When the reaction Hf* + 4 F* + 4 Hhfac(g) → Hf vacancy + Hf(hfac)4(g) + 4 HF(g) at a top Hf atom (originally bonded to 5 F and 1 O) on amorphous HfO2 with 6.7 F per nm² (1.19 nm² cell) is calculated with HSE06-D3(BJ)//r²SCAN+rVV10 (remark: r2SCAN+rVV10 missed its lab check on which materials etch; one patch of a glass that a learned potential made; the surface is metastable, as it has a lower form), the overall ΔE per removed atom is 3.45 eV.

When off-center N on Si's site in TiSi2 (Cmcm) (the 4c Si site whose nearest neighbor is Si at 2.51 Å) is calculated with LAK + defect scattering theory (remark: not checked against measurements; another form has nearly the same energy), the isotropic average of the dilute-limit defect resistivity per at.% is 105 μΩ cm per at.%.

When the first transition state in the aqueous cleavage of the Si-O bond of Si(OH)-O at a corner of the prism Si6O9, on the edge between its two triangles, whose other corners bear H (a cluster model of SiO2) by HF2⁻ (3 further explicit waters, etchant at 1 mol/L, associative path; at this point: Si-F forms) is calculated with ωB97M-V/SMD//B3LYP-D4, the Si-O Wiberg bond order (bond to the leaving group) is 0.67, the IAO net charge q(Si) of the central atom is 1.91 e, the IAO charge on the leaving O is -1.00 e and the WBI(Si–F, forming) is 0.22.

We ran r2SCAN meta-GGA on a Zn atom (neighbours O at 1.90, 1.92, 2.02 and 2.15 Å; nearest metal Zn at 2.92 Å; 2.46 Å from the defect) at interstitial H (charge +1; as a hydroxyl; nearest metals Zn at 2.3 Å, Zn at 2.5 Å, Ga at 2.5 Å, In at 2.9 Å and Ga at 3.0 Å) in amorphous 1:1:2 indium-gallium-zinc oxide (remark: not checked against measurements; a learned potential made the glass; without the cell's charged background, about 0.2 eV higher per unit of positive charge; with the core hole its sign may differ) and found that its initial-state Zn 1s core-level binding energy shift relative to the Zn average in the defect-free film is 0.39 eV and its Zn 1s binding energy shift without final-state effects, relative to the same atom in the absence of the defect is -0.41 eV.

We ran rev-vdW-DF2 on C diffusing outward at the Nb(110) surface (1.6 C atoms/nm², from the most stable subsurface site within 2.15 Å of the surface to the most stable surface site) and found that its overall barrier height excluding zero-point energy is 1.18 eV, its ΔE_ZPE (transition state minus initial state) is -0.04 eV and its prefactor of the rate constant at 300 °C is 1e+13 s⁻¹.

When a Zn atom (bonded to 4 O; 3.53 Å from the defect) at an O vacancy (charge +2; the missing O was bonded to 1 In and 3 Zn; nearest metals Zn at 2.0 Å, Zn at 2.2 Å, Zn at 2.5 Å, In at 2.6 Å and Zn at 3.4 Å) in a-In-Zn-O (cation ratio In:Zn = 1:1) is calculated with LAK on r²SCAN geometries (remark: such values missed their lab check; a learned potential made the glass), the zinc-67 quadrupolar coupling C_Q is 18.1 MHz.

We ran r²SCAN ΔSCF on an O atom (of a hydroxyl; neighbours Ga at 2.12 Å (which has 5 O), In at 2.23 Å (6 O), In at 2.27 Å (5 O); H at 0.964 Å; 0.96 Å from the defect) at interstitial H (charge +1; as a hydroxyl; nearest metals In at 2.6 Å, Ga at 2.6 Å, In at 3.0 Å, Ga at 3.0 Å and Zn at 3.5 Å) in low-density amorphous structure of InGaZnO4 at 5.53 grams per cubic centimetre (remark: a learned potential made the glass; includes a lasting rearrangement of the glass; without the cell's charged background, about 0.2 eV higher per unit of positive charge) and found that its O 1s core-level binding energy shift relative to the O average in the defect-free film is 1.53 eV.

We ran r2SCAN meta-GGA on wurtzite ZnO with Mg on 33.3% of the cation sites ((0001) film at -3% biaxial strain, one quasi-random Zn32Mg16O48 cell, uniform polarization reversal through the layered hexagonal structure) and found that its switched charge density along c divided by two (Ps) is 95.3 μC/cm2.

When the first intermediate in the cleavage of the Si–N bond of the SiBN cluster model Si(NH2)3-NHBH2 by HF in aqueous solution (3 further explicit waters, etchant at 1 mol/L, associative path; at this point: adduct) is calculated with B3LYP-D4/C-PCM, the Si(central)–N(leaving) bond length is 1.775 Å, the Si–F bond distance (new bond) is 1.721 Å and the entering group–reaction centre–leaving group bond angle is 90 °.

We ran rev-vdW-DF2//r²SCAN+rVV10 on CH4 on pristine rutile-type TiO2(110) (non-dissociative adsorption, θ = 0.87 nm⁻²) (remark: depends on the slab's thickness) and found that its binding energy to the surface (negative if bound) is -0.23 eV.

When a H interstitial defect next to an O vacancy in hexagonal lanthanum oxide (P-3m1) (most favourable atomic arrangement for each defect charge) is calculated with DD-r²SCAN (remark: the supercell may bias an open shell's anisotropy; not checked against measurements), the strain derivative of the defect formation energy, dE_f/dε, for biaxial tension in the (001) plane, q = -3, EF at the VBM is -187 meV/% and the rate of change of formation energy with axial tensile strain, stress applied along [100] only, charge -3, electron chemical potential at the valence band maximum is -36 meV/%.

We ran PBEsol on HSE06 geometries on a P dopant on an Al site in α-alumina (charge -1, spin 1/2, about C3 symmetry, nucleus: Al with 6 O at 1.87 to 1.98 Å, 3.18 Å from the atom with the most spin) (remark: the isotropic part lacks core polarization) and found that its isotropic hyperfine parameter a for ²⁷Al is -3.54 MHz and its ²⁷Al dipolar hyperfine coupling b (A∥ = a_iso + 2b) is 1.09 MHz.